Computed values

When Ag at the Pd position in PdAl (P2₁3) (on 1 of 16 sublattice sites) is calculated with r2SCAN (remark: doubtful), the ΔE_sub is 1.45 eV.

We ran PBEsol on Cr at the Si position in reidite (zirconium orthosilicate) (on 1 of 8 sublattice sites) and found that its ΔE_sub is 3.38 eV.

When S at the Te position in Pd₂Te₃ (R3̄c) (on 1 of 18 sublattice sites) is calculated with HSE06, the ΔE_sub is 0.55 eV.

When Ag at the Hg position in MgHgZn₂Se₄ (Cm) (on 1 of 4 sublattice sites) is calculated with PBEsol, the ΔE_sub is 0.85 eV.

We ran PBEsol on Hf at the Nb position (6-fold site) in Ba₂Nb₂O₇ (Cmc2₁) (on 1 of 8 sublattice sites) (remark: doubtful: it relaxed to a cell whose proportions differ from the given one's by over 8%) and found that its ΔE_sub is 0.80 eV.

When Au at the Pd position in Rh₇Pd (Fm3̄m) (on 1 of 4 sublattice sites) is calculated with vdW-DF-cx (remark: doubtful: it includes the strain energy of another functional's geometry), the ΔE_sub is 0.53 eV.

When Si at the Mo position in cubic perovskite BaMoO₃ (Pm3̄m) (on 1 of 8 sublattice sites) is calculated with r2SCAN+D3(BJ) (remark: doubtful), the ΔE_sub is -0.66 eV.

We ran GAM on Zn at the Fe position in FeCo₈Ni (Pm) (on 1 of 4 sublattice sites) (remark: doubtful: it includes the strain energy of another functional's geometry) and found that its ΔE_sub is 0.02 eV.

When Ta at the Sc position in delafossite ScCuO₂ (R3̄m) (on 1 of 7 sublattice sites) is calculated with PBEsol, the ΔE_sub is 4.45 eV.

When Pb at the Sb position in Au₇AgIn₂Sb₂ (I4/mmm) (on 1 of 4 sublattice sites) is calculated with MACE-MPA-0 (machine-learned potential), the ΔE_sub is -0.03 eV.

When Pb at the Ge position in Sc₄GeS₂ (P2₁/m) (on 1 of 4 sublattice sites) is calculated with r2SCAN+rVV10, the ΔE_sub is 0.87 eV.

We ran PBEsol on W at the Hf position in Hf₂ZrTaSi₂ (Fmm2) (on 1 of 12 sublattice sites) and found that its ΔE_sub is 1.13 eV.